{"formula": "NH2/NH-terminated β-Si3N4(0001) (6.0 NH2 nm⁻², 6.0 NH nm⁻²)", "case": "band of the twist of NH2 bonded to Hf and Si (mixed with the wag of NH2 bonded to Hf and Si; 2 modes per cell) at the reacting site after the step N-H* + HfCl4 → N-HfCl3* + HCl, slab model with a cell area of 1.5 nm²", "xc": "r2SCAN+rVV10", "remark": "such values missed their lab check in r2SCAN+rVV10; the product may have lower forms", "intensity-weighted average harmonic wavenumber [cm⁻¹]": 972, "harmonic wavenumber after deuteration (H → D) [cm⁻¹]": 743}
{"formula": "bare Ir(111)", "case": "band of the C-C stretch of CH3 bonded to C (one mode per cell) at the reacting site before the step Et* + H* → C2H6 (earlier: C2H6 dissociates at a bond to H), 1.0 nm² cell", "xc": "r2SCAN+rVV10", "remark": "such values missed their lab check in r2SCAN+rVV10", "ω_harm [cm⁻¹]": 1024}
{"formula": "(101)-oriented alpha-cristobalite SiO2 with 4.9 Q3 Si-OH surface sites per nm²", "case": "band of the C-C stretch of CH3 bonded to C (mixed with the Si-O stretch of O bonded to C and Si; O-C stretch of CH2 bonded to C and O; one mode per cell) at the reacting site after the step O-H* + SiMe3(OEt) → O-SiMe2(OEt)* + CH4, slab model with a cell area of 1.6 nm²", "xc": "r2SCAN+rVV10", "remark": "such values missed their lab check in r2SCAN+rVV10; the product may have lower forms", "ω_harm [cm⁻¹]": 946}
{"formula": "2H-MoS2", "sg": "P63/mmc", "case": "Cl on S's site next to O on S's site, 2H polytype, at the measured lattice, charge 0, Cs symmetry, local vibrational mode: the 2nd highest of 3", "xc": "r²SCAN", "harmonic vibrational wavenumber [cm⁻¹]": 506, "harmonic vibrational frequency with ¹⁸O substituted for ¹⁶O at the defect O atom [cm⁻¹]": 482}